First-principles data

trigonal MgLaNi₂P₂ in P-3m1, (11-20)-oriented surface, slab thickness = 7.9 Å | LDA (remark: doubtful: it includes the strain energy of another functional's geometry) | surface energy 1.3 J/m²